1. intermetallic Fe2Ni2Co [P4/m], 1/1 superlattice: MEAM (force field) B0 195 GPa
2. In4AsPSb2 [P-42m], 1 + 1 superlattice: PET-MAD-S 1.6 (machine-learned potential) Hill-averaged shear modulus GH 22.58 GPa, Young's modulus E in the Hill approximation 58.99 GPa
3. Sn2S2SeTe [Pm]: GGA-PBE (remark: doubtful: it includes the strain energy of another functional's geometry) ΔHf -0.2 eV/atom
4. Hf2Ti2CN [I-4m2], 1/1 superlattice: LDA volume 14 Å3/atom
5. barium zirconium titanium oxide Ba2ZrTiO6 [P4/mmm], 1/1 superlattice: PBEsol+SOC (remark: doubtful) electron band mass 0.68 m_e
6. AgAlTe2 [I-42d]: r²SCAN ΔHf -0.4 eV/atom
7. platinum ruthenium nickel germanide PtRuNi2Ge4 [Pm]: r²SCAN density of states N(E) averaged over approximately EF ± 0.4 eV 0.409 states/eV per atom
8. NbSe2, sheet, two layers, turned 180°, Se over Se: GGA-PBE computed bandgap energy 0.0 eV
9. CoPt2Ni2 [R3m]: PET-OMat-S (machine-learned potential) volume 13 Å3/atom
10. Mn2FeCoPt2Ni2 [P4mm], 1 + 1 superlattice: GGA-PBE density of states N(E) averaged over approximately EF ± 0.4 eV 1.048 states/eV per atom, near-EF spin polarization -32.33 %, largest local magnetic moment (spin contribution) 3.287 Bohr magnetons
11. CaMgAsBr [Pmm2]: PET-OMat-S (machine-learned potential) ΔHf -1.1 eV/atom
12. BiSbSeTe2, sheet, bilayer, 0° twist, Te atop Te: optB86b-vdW computed lowest direct band-gap energy E_dir 0.735 eV
13. MoVTe2Se2 [P3m1]: r²SCAN net spin moment 0.2 μB per atom
14. HfTiCN [P3m1]: GGA-PBE ΔHf -1.1 eV/atom
15. WSe2 (tungsten(IV) selenide), sheet, bilayer, 180° twist, Se on top of W: r²SCAN IP 5.2 eV
16. Mn2Cd2AsPI2 [P3m1], 2 + 2 superlattice: LDA (remark: doubtful: differences from other cells or methods may come from unequal k-meshes, smearings or other settings) net spin moment 1.0 μB per atom